First-principles data

Experiment gives unstrained KBr (Fm-3m) a band gap of 7.6 eV. HSE06 predicts that rock-salt KBr (space group Fm-3m) (+3% uniaxial strain along [111], other dimensions held) has a calculated lowest direct band-gap energy E_dir of 5.436 eV.
LDA+U gives MgTiF₆ (space group Fm-3m) a calculated lowest direct band-gap energy E_dir of 4.475 eV.
r2SCAN gives Pt₂Cu₃ (space group R-3m) (at the lattice parameters of Co₂Cu₃) a mean nearest-neighbour distance of 2.416 Å and a mean Pt-site bond distance (CN = 12) of 2.584 Å.
r2SCAN gives MgCdPbSnTe4 (space group P2/m) a mean Cd-site bond distance (CN = 6) of 3.042 Å.
TASK gives r-TiAl₂ a near-Fermi-level density of states (DOS, window half-width ≈ 0.4 eV) of 0.380 states/eV per atom.
GW (G0W0 from r2SCAN) predicts that Cd₄SSe₂Te (space group Amm2) (under 2 GPa) has a calculated bandgap of 1.17 eV.
HSEsol gives CO₂ (space group Pa-3) (under 0.5 GPa) (remark: doubtful) a direction-averaged hole mass mh (harmonic mean) of 4.598 m0.
r2SCAN predicts that Ge₇C (space group P-43m) ((111) biaxial strain, ε = +1.6%) has a unit-cell edge length a of 5.455 Å, a calculated density of 5.325 g/cm³, a mean nearest-neighbour distance of 2.244 Å, a shortest bond length from Ge to its first coordination sphere of 2.116 Å, a longest center-to-vertex distance in the Ge coordination polyhedron of 2.455 Å and an out-of-plane strain ε⊥ for the (111) orientation of -0.624 %.
vdW-DF-C09 gives Mg₂MnPN₄ (space group Fmm2) (remark: doubtful: it includes the strain energy of another functional's geometry) an E_form of -0.93 eV/atom.
PET-MAD-S 1.6 (machine-learned potential) gives SrYLuF8 (space group C2) a volume of 12.9 Å3/atom.
DD-r2SCANH gives MgCd₄Zn₃S₈ (space group P3m1) (uniaxial [0001] strain of +1.6%) a calculated lowest direct band-gap energy E_dir of 2.705 eV.
r2SCAN gives PdPt₄ (space group C2/m) a calculated density of 19.33 g/cm³, a mean nearest-neighbour distance of 2.762 Å, a unit-cell edge length a of 9.236 Å, a lattice parameter b of 2.781 Å, a c lattice constant of 6.811 Å and a β (conventional cell) of 119.4 degrees.